At the PBE0-D3(BJ) level, the gas-phase reaction LaBr2 → LaBr + Br shows a La-Br distance to the leaving ligand in the reactant of 2.700 Å, a total Wiberg-Mayer bond order to the leaving ligand of 1.14, a relaxed force constant of the bond that breaks of 146 N/m, a Bader charge on the leaving ligand in the reactant of -0.68 e and an electronic dissociation energy to unrelaxed fragments of 463 kJ/mol.